{"formula": "RbKAuSb", "sg": "P21/m", "case": "neutral antisite Au on the K sublattice (Au_K), 32-atom cell, from the pure elements", "xc": "r2SCAN", "defect formation energy [eV]": 0.9}
{"formula": "Pd5Si", "sg": "Cmcm", "case": "neutral Pd vacancy (V_Pd) (next to 10 Pd and 3 Si), 36-atom cell, Pd-rich", "xc": "r2SCAN", "defect formation energy [eV]": 1.5}
{"formula": "Mg2RuSn", "sg": "P63/mmc", "case": "neutral antisite Sn on the Mg sublattice (Sn_Mg), 32-atom cell, from the pure elements", "xc": "HSE06", "remark": "doubtful: it includes the strain energy of another functional's geometry", "defect formation energy [eV]": -0.4}
{"formula": "ScIn2N3", "sg": "P3m1", "case": "neutral Sc-on-In antisite (site 1 of 2), 24-atom cell, from the pure elements", "xc": "PBEsol", "defect formation energy [eV]": -3.4}
{"formula": "Ga3AlP2As2", "sg": "Pm", "case": "neutral Li interstitial defect (Li_i), 32-atom cell, from the pure elements", "xc": "SevenNet-l3i5 (machine-learned potential)", "defect formation energy [eV]": -0.3}
{"formula": "BaMgAgGa", "sg": "R3m", "case": "neutral Xe interstitial defect (Xe_i), 32-atom cell, from the pure elements", "xc": "r2SCAN", "defect formation energy [eV]": 3.3}
{"formula": "Cs2SnCl4Br2", "sg": "I4/mmm", "case": "neutral native Cs interstitial (Cs_i), 36-atom cell, from the pure elements", "xc": "r2SCAN", "defect formation energy [eV]": -0.5}
{"formula": "ScZr4Se8", "sg": "R-3m", "case": "neutral antisite Zr on the Se sublattice (Zr_Se) (4-fold site), 26-atom cell, from the pure elements", "xc": "r2SCAN", "defect formation energy [eV]": 3.9}
{"formula": "GaAl5P3Sb3", "sg": "Pmm2", "case": "neutral antisite P on the Al sublattice (P_Al) (next to 4 P), 24-atom cell, from the pure elements", "xc": "r2SCAN", "defect formation energy [eV]": 3.2}
{"formula": "CaLa3Te4", "sg": "P63/mmc", "case": "neutral La-on-Ca antisite, 64-atom cell, from the pure elements", "xc": "r2SCAN", "defect formation energy [eV]": 0.1}
{"formula": "Mg6VCrO8", "sg": "P4/mmm", "case": "neutral Mg vacancy (Vac_Mg) (site 1 of 3), 32-atom cell, from the pure elements", "xc": "PBEsol", "defect formation energy [eV]": 1.2}
{"formula": "Zr5Cu3", "sg": "P4/mmm", "case": "neutral Zr vacancy (V_Zr) (site 1 of 3), 32-atom cell, Zr-rich", "xc": "MACE-MPA-0 (machine-learned potential)", "defect formation energy [eV]": 1.7}